Calculated properties

Formula; Space group; Case; Method; Remark; Result
the reaction CH2CHCCH2* + O* → CH2CHCCH* + OH* on Rh(211); -; -; harmonic transition-state theory on r2SCAN+rVV10//rev-vdW-DF2; "the same calculation in rev-vdW-DF2 missed its lab check on barriers; the slab's lower magnetic state isn't used"; "base-10 logarithm of the per-site forward rate constant in s⁻¹ at 200 °C and unit coverages 3.8; base-10 logarithm of the per-site forward rate constant in s⁻¹ at 300 °C and unit coverages 5.4; base-10 logarithm of the per-site forward rate constant in s⁻¹ at 400 °C and unit coverages 6.5; log₁₀(k_−1/s⁻¹), reverse step, per site with θ = 1 for each reacting adsorbate, T = 300 °C -1.3"
NiAl; No. 221; under a constant hydrostatic pressure of 8 GPa, in tension along [100], other stresses relaxed, stress and strain counted from the hydrostatic state; r2SCAN; -; "transverse strain ε⊥ orthogonal to [010] and the load under an applied tensile strain of 30% -9.8 %; transverse strain ε⊥ orthogonal to [010] and the load under an applied tensile strain of 32.5% -10.2 %; transverse strain ε⊥ orthogonal to [010] and the load under an applied tensile strain of 35% -10.5 %; transverse strain ε⊥ orthogonal to [010] and the load under an applied tensile strain of 37.5% -10.7 %"
HfSi; Pnma; jump of one host Hf atom into a neighboring Hf vacancy, 3.38 Å jump with fractional vector 0.15, 0.5, 0.5; RPBE + a wind-force scattering model; "the same calculation in r2SCAN missed its lab check; its sign is often wrong in transition metals"; electron-wind parameter K = ρZ_wind for I ∥ jump vector, counted negative when the wind drives the atom along the electron flow -113 μΩ cm
Al2O3; No. 167; corundum-type structure, in uniaxial strain normal to (10-10), lateral lattice held; RPBE; not checked against measurements; "theoretical strength σth without Poisson contraction (uniaxial strain, first Cauchy stress peak) 30.0 GPa; engineering strain corresponding to the ideal tensile strength 12 %"
acid–base equilibrium [Sc(OH)(H2O)5]²⁺ ⇌ H⁺ + [Sc(OH)2(H2O)4]⁺ in aqueous medium; -; -; r2SCAN-D4/SMD//B3LYP-D4 with no outer waters and a literature proton hydration energy; "the same calculation in ωB97M-V/SMD missed its lab check; the method's mean absolute error on like measurements is 4.0 log units; a structure keeps a stray imaginary mode"; acid dissociation exponent at 25 °C 3.4
amorphous SiO2 with 4.1 OH per nm²; -; "reaction O-H* + HfCp(NMe2)3 → O-Hf(C5H5)(NMe2)2* + HNMe2 (HfCp(NMe2)3 = (cyclopentadienyl)tris(dimethylamido)hafnium) at a full inhibitor layer of butanoic acid (bound by nPrCOOH + OH* → C4H7O2* + H2O; 3.4 per nm²), 1.45 nm² cell"; HSE06-D3(BJ)//r2SCAN+rVV10; "not checked against measurements; from a constrained structure, not a true saddle; one patch of a glass that a learned potential made; the slab has a lower form"; "transition-state energy relative to the separated reactants 0.42 eV; surface reaction barrier starting from the adsorbed state 1.32 eV; transition-state energy difference between the inhibited and uninhibited surfaces (inhibited − uninhibited, each at its best site) 2.09 eV"
YTe2; No. 129; r2SCAN structure; PBEsol; without dispersion, so weakly bound layers or chains may lie too far apart; "product of bulk resistivity and electron mean free path for current along a, with constant mean free path 17.8 ×10⁻¹⁶ Ω m²; ρλ along the c axis at constant λ 877 ×10⁻¹⁶ Ω m²; resistivity-mean free path product ρλ in the constant-λ approximation (from the orientationally averaged conductivity) 26.4 ×10⁻¹⁶ Ω m²"
monoclinic ZrO2; No. 14; N atom occupying an O lattice site (NO), charge +2, spin 1/2, on the O site with 3 Zr at a mean 2.09 Å, about C1 symmetry, nucleus: O with 1 N at 1.38 Å and 3 Zr at 2.29 to 2.30 Å, 1.38 Å from the atom with the most spin; r2SCAN on HSE06 geometries; -; "¹⁷O NQCC -11.4 MHz; local spin population from Voronoi analysis 0.128 electrons"